Calculated properties

## Ba-Nb co-doped m-Hf0.5Zr0.5O2 (P21/c), 6.25 cat% Ba and 12.5 cat% Nb, zero pressure, one Hf13Zr13Nb4Ba2O64 SQS
r²SCAN+rVV10 results
remark: not checked against measurements; the monoclinic phase is strongly distorted
min(a_pc, b_pc, c_pc): 5.151 Å
median of the three pseudocubic lattice parameters: 5.194 Å
longest pseudocubic lattice parameter: 5.423 Å

## Pca2₁ HfO2 with 6.25% Ba on cation sites, compensated by vacancies on 3.12% of O sites, epitaxial constraint: polar phase (001), biaxial strain 0%, orientation of lowest energy for this phase, 1 SQS, Hf30Ba2O62
r²SCAN+rVV10 results
remark: not checked against measurements
min(a_pc, b_pc, c_pc): 5.013 Å
median of the three pseudocubic lattice parameters: 5.103 Å
longest pseudocubic lattice parameter: 5.278 Å

## N/H anion-site codoped P21/c monoclinic HfO2 at 3.12% and 3.12% of anion sites respectively, Hf32O60N2H2 periodic cell, no epitaxial constraint, relaxed lattice
r²SCAN results
remark: not checked against measurements
min(a_pc, b_pc, c_pc): 5.123 Å
median of the three pseudocubic lattice parameters: 5.173 Å
longest pseudocubic lattice parameter: 5.300 Å

## antipolar orthorhombic (Pbca) Hf0.5Zr0.5O2 with Y on 6.25% of the cation sites and P on 6.25% of the cation sites, stress-free, one quasi-random Hf14Zr14Y2P2O64 cell
PBEsol results
remark: not checked against measurements
min(a_pc, b_pc, c_pc): 5.062 Å
median of the three pseudocubic lattice parameters: 5.089 Å
longest pseudocubic lattice parameter: 5.227 Å